Simulation summary

reaction Rh(Me-amd)(CO)2* + O* → Rh(CH3NC(CH3)NCH2)(CO)2* + OH* on Rh(111), Me-amd: N,N'-dimethylacetamidinate | optB88-vdW//rev-vdW-DF2 (remark: this method puts whole depositions too far uphill; a bond is so stretched that an adsorbate may be little more than its pieces; a ligand is bound by another atom than usual) | ΔE of reaction with adsorbates at infinite separation 0.09 eV
AlN(0001), with NH2 on three in four of the top Al atoms and NH3 on the rest, reaction N-H* + Hf(MeCp)2Me2 → N-Hf(MeCp)Me2* + MeCpH (Hf(MeCp)2Me2 = dimethylbis(methylcyclopentadienyl)hafnium), 1.00 nm² cell | optB88-vdW//r2SCAN+rVV10 (remark: not checked against measurements; the polar slab has an unscreened field) | energy change of reaction from isolated reactants to adsorbed products -0.63 eV | net reaction energy with reactants and products at infinite separation 0.03 eV | energy of desorption of the volatile product 0.66 eV
amorphous SiO2 surface with an OH density of 4.1 nm⁻², reaction O-H* + Ru(PhEt)(Et-chd) → O-Ru(PhEt)(Et-chd·H)* (Ru(PhEt)(Et-chd) = (1-ethyl-1,4-cyclohexadiene)(ethylbenzene)ruthenium) at a full inhibitor layer of butylphosphonic acid (bound by BuPO3H2 + OH* → PC4H10O3* + H2O; 3.4 per nm²), less one molecule per cell,, 1.45 nm² supercell | optB88-vdW//r2SCAN+rVV10 (remark: not checked against measurements; a spectator ligand has slipped on or left its metal; one patch of a glass that a learned potential made; the slab has a lower form) | energy change of reaction from isolated reactants to adsorbed products 0.26 eV
surface reaction CH3C(N)CHO_ads → CH3C(CH)N_ads + O_ads on single-crystal Cu(111) | RPBE//rev-vdW-DF2 (remark: not checked against measurements) | ΔE of reaction with adsorbates at infinite separation 1.31 eV
the reaction RuCl4* + AlCl2* → AlCl3* + RuCl3* on Al-terminated RuAl(100) | optB88-vdW//rev-vdW-DF2 (remark: this method puts whole depositions too far uphill; a bond is so stretched that an adsorbate may be little more than its pieces) | ΔE of reaction with adsorbates at infinite separation -0.75 eV
the reaction CH* → C* + H* on Si-terminated NiSi2(111) | r2SCAN+rVV10//rev-vdW-DF2 (remark: not checked against measurements) | ΔE of reaction with adsorbates at infinite separation 1.15 eV
dissociation of adsorbed PF3 into adsorbed PF2 and adsorbed F on the Ru/Si-terminated (110) surface of CsCl-type RuSi | r2SCAN+rVV10//rev-vdW-DF2 (remark: not checked against measurements) | ΔE of reaction with adsorbates at infinite separation 0.16 eV
SiFI3(ads) → SiFI2(ads) + I(ads) on Si-terminated RhSi(011) (MnP type, axes b < a < c) | rev-vdW-DF2 (remark: not checked against measurements) | ΔE of reaction with adsorbates at infinite separation -1.62 eV
(0001) face of beta-Si3N4 carrying 6.0 silicon-hydrogen bonds and 6.0 NH groups per square nanometre, reaction Si-H* + SiMe3(NMe2) → Si-NMe2* + SiHMe3 (SiMe3(NMe2) = (dimethylamino)trimethylsilane), 1.50 nm² supercell | r2SCAN+rVV10 (remark: not checked against measurements) | energy change of reaction from isolated reactants to adsorbed products -0.60 eV | net reaction energy with reactants and products at infinite separation -0.19 eV | energy of desorption of the volatile product 0.41 eV
Al(CH2CHCH2)I(ads) → Al(CH2CHCH2)(ads) + I(ads) on NiAl(110) with mixed Al/Ni termination | rev-vdW-DF2 (remark: this method puts whole depositions too far uphill) | ΔE of reaction with adsorbates at infinite separation 0.03 eV
loss of the CH3NC(CH3)NCH2 ligand from Ru(CH3NC(CH3)NCH2)* to the Ru(10-11) surface, leaving Ru* | r2SCAN+rVV10//rev-vdW-DF2 (remark: this method puts whole depositions too far uphill) | ΔE of reaction with adsorbates at infinite separation -0.35 eV
SiCl3CH3* → CH3* + SiCl3* on Si-terminated TaSi2(10-12) | rev-vdW-DF2 (remark: not checked against measurements) | ΔE of reaction with adsorbates at infinite separation -0.46 eV
otherwise H-covered Si(001)-2×1, with its top two layers of Ge, reaction Cl* + H* → HCl(g) (recombinative desorption) at neighbouring atoms of two dimers in one row (Ge-Cl and Ge-H), 2.36 nm² cell | HSE06-D3(BJ)//r2SCAN+rVV10 with a ωB97M-V cluster correction (remark: not checked against measurements) | overall reaction energy, products separated 2.51 eV | E_rxn, adsorbed final state, no desorption 2.10 eV | energy required to desorb the gaseous product 0.41 eV
SiBr2Cl* decomposition to SiBr2* + Cl* on the Si termination of C49-TiSi2(021) in the a < c < b cell setting | r2SCAN+rVV10//rev-vdW-DF2 (remark: not checked against measurements) | ΔE of reaction with adsorbates at infinite separation -0.71 eV
Ir(111) with 1.0 F per nm² on its terrace, etch step *Ir + *F → IrF(g) (the Ir is an adatom, and takes F from the terrace), 1.02 nm² cell | r2SCAN+rVV10 (remark: not checked against measurements; another form of the site takes a further ligand with no barrier) | energy of reaction to the adsorbed products, desorption energy not included -0.21 eV | ΔE_reaction (product adsorbed, most stable form found) -1.46 eV
amorphous Y2O3, reaction Y-O + H2O → Y-OH + H-O of one molecule with one Y-O bond, at one 2.32 Å bond picked for a low transition state, with the attacked Y bonded to 6 O, and the leaving O to 3 Y at angles of 96° and 131° to the bond | r2SCAN on r2SCAN+rVV10 geometries (remark: the same calculation in r2SCAN+rVV10 missed its lab check on reaction energies; a learned potential made the glass; other bonds change too; the search is unsure in glasses with a metal; the molecule falls apart with no barrier) | energy of the product minus that of the free molecule plus the empty glass -1.13 eV